Simulation summary

formula	space group	case	functional	effective mass of electrons [mₑ]
Na2PtH4	I4/mmm, #139	+3% biaxial strain in the (100) plane	DFT-PBE	0.52